crystal & system & theory & remark & result \\
\hline
a-SiO2 in the dried state (surface concentration of free OH: 1.4/nm²) with Si sites that are strained and exposed & reaction [C6H5N]H* + MoCl5 → [C6H5N]MoCl4* + HCl at a full inhibitor layer of aniline (bound by aniline → C6H6N* + H*; 1.4 per nm²), surface cell area 1.45 nm² & optB88-vdW//r2SCAN+rVV10 & not checked against measurements; one patch of a glass that a learned potential made; the slab has a lower form & ETS − E(separated reactants) 0.55 eV; activation barrier from the adsorbed state 1.77 eV; reaction energy from the separated reactants to the adsorbed products -0.52 eV; reaction energy including product desorption, relative to the separated reactants -0.06 eV \\
clean tungsten (110) surface & reaction HfCp(NMe2)3 → C11H22HfN3* + H* (by C-H scission; HfCp(NMe2)3 = (cyclopentadienyl)tris(dimethylamido)hafnium) at a full inhibitor layer of acetic acid (bound by AcOH → C2H3O2* + ½ H2; 7.4 per nm²), surface cell area 1.48 nm² & rev-vdW-DF2//r2SCAN+rVV10 & not checked against measurements; from a constrained structure, not a true saddle; the inhibitors move aside, over an unknown barrier & ETS − E(separated reactants) 3.95 eV; activation barrier from the adsorbed state 4.46 eV; ΔETS, inhibited minus uninhibited surface, each at its best site 6.61 eV \\
amorphous Si3N4 with 4.3 NH2 and 4.3 NH per nm² & reaction N-H* + Ta(NtBu)(NMe2)3 → N-Ta(NHtBu)(NMe2)3* (Ta(NtBu)(NMe2)3 = (tert-butylimido)tris(dimethylamido)tantalum), 1.16 nm² cell & ωB97M-V//r2SCAN+rVV10 & r2SCAN+rVV10 missed its lab check on barriers; its edge-sharing tetrahedra may be unusually reactive; one patch of a glass that a learned potential made; the slab has a lower form & ETS − E(separated reactants) -0.44 eV \\
clean ruthenium (0001) surface & reaction Ru(tmm)(CO)3 → Ru(tmm)(CO)2* + CO* (Ru(tmm)(CO)3 = tricarbonyl(trimethylenemethane)ruthenium) at a full inhibitor layer of trimethylamine (bound by NMe3 → C3H8N* + ½ H2; 3.2 per nm²), surface cell area 1.57 nm² & r2SCAN+rVV10 & not checked against measurements; other bonds change too; the inhibitors move aside, over an unknown barrier; the top may be a constrained point on the way into the layer & ETS − E(separated reactants) 0.64 eV; ΔETS, inhibited minus uninhibited surface, each at its best site 4.58 eV \\